substitutional N on the Si site with added H near the Si2N2O/Si(001) interface, 3.9 Å deep in Si, measured from interface 1 by DFT-HSE06 (remark: one site in one model; an unsure charge correction; not checked against measurements) → BE w.r.t. interstitial H at 8.4 Å into Si (BE > 0 if bound, E_F = E_VBM of Si) 3.53 eV, binding energy E_B (reference: H interstitial 8.4 Å into the Si, E_F = (E_C + E_V)/2 in Si, positive means bound) 3.39 eV